{"compound": "orthorhombic CaPtGa2O5", "space_group": "Pmmm", "method": "r2SCAN", "maximum on-site magnetic moment [Bohr magnetons]": 0.12, "μ_0M_s [T]": 0.02, "absolute spin polarisation at the Fermi level [%]": 53, "energy change from FM to the most stable non-FM ordering [meV per magnetic atom]": 5}